Simulation summary

[WC] MgO2Zn (Cm), Cm site ordering, fraction of unlike pairs = 50%: calculated band gap Eg = 1.90 eV; vs experiment: Mg0.5Zn0.5O (alloy): band gap = 4.5 eV (film)
[PBE] Ge3N8Si3 (R3), uniaxial [0001] strain of -0.5%: calculated band gap Eg = 2.84 eV
[RPBE] LiAgF2 (R-3m), -1% uniaxial strain along [1-100]: calculated band gap Eg = 1.96 eV
[GW (G0W0 from PBE)] MoSTe (R3m): calculated band gap Eg = 0.66 eV
[RPBE] AgPd2Sn2 (P3m1): calculated band gap Eg = 0.00 eV
[WC] S2Se2SnW, isolated sheet: calculated band gap Eg = 0.00 eV
[PBEsol] C2NbTa (R-3m), +3% (0001) biaxial strain: calculated band gap Eg = 0.00 eV
[HSE06@PBE] zinc-blende gallium arsenide (F-43m): calculated band gap Eg = 0.85 eV; vs experiment: band gap = 1.42 eV (298 K, direct)
[PBEsol] PtAgPb (Imma): calculated band gap Eg = 0.00 eV
[PBEsol+D3] thiogallate-type cadmium thioaluminate, +1.2% (110) biaxial strain: calculated band gap Eg = 2.69 eV; vs experiment: unstrained CdAl2S4 (tetragonal, I-4): band gap = 4.2 eV (approximate)
[rev-vdW-DF2] HfS3Se3Zr2 (P3m1), uniaxial [11-20] strain of -1.5%: calculated band gap Eg = 0.30 eV
[LDA] Ag3Cu3Sn2 (Pmm2), -2% biaxial strain in the (001) plane: calculated band gap Eg = 0.00 eV